{"formula": "RuNb7", "sg": "I4/mmm", "xc": "GGA-PBEsol", "remark": "without LO-TO splitting", "highest phonon wavenumber at q = 0 (without LO–TO splitting) [cm⁻¹]": 247}
{"formula": "TiZr2Ge2", "sg": "P4/mbm", "xc": "PET-MAD-S 1.6 (machine-learned potential)", "remark": "without LO-TO splitting", "highest phonon wavenumber at q = 0 (without LO–TO splitting) [cm⁻¹]": 251}
{"formula": "Cu4As", "sg": "I4/m", "xc": "N12", "remark": "without LO-TO splitting", "highest phonon wavenumber at q = 0 (without LO–TO splitting) [cm⁻¹]": 195}
{"formula": "Zr4AuGaN2", "sg": "P-6m2", "xc": "GGA-PBEsol", "remark": "without LO-TO splitting", "highest phonon wavenumber at q = 0 (without LO–TO splitting) [cm⁻¹]": 517}
{"formula": "GaAuSr4", "sg": "P4/mmm", "xc": "GGA-PBEsol", "remark": "without LO-TO splitting", "highest phonon wavenumber at q = 0 (without LO–TO splitting) [cm⁻¹]": 122}
{"formula": "CuScCaSe3", "sg": "P21/m", "xc": "GGA-PBEsol", "remark": "without LO-TO splitting", "highest phonon wavenumber at q = 0 (without LO–TO splitting) [cm⁻¹]": 272}
{"formula": "MoCoGa", "sg": "I4mm", "xc": "GGA-PBEsol", "remark": "without LO-TO splitting", "highest phonon wavenumber at q = 0 (without LO–TO splitting) [cm⁻¹]": 256}
{"formula": "RuSrGe3", "sg": "I4mm", "xc": "MACE-MPA-0 (machine-learned potential)", "remark": "without LO-TO splitting", "highest phonon wavenumber at q = 0 (without LO–TO splitting) [cm⁻¹]": 230}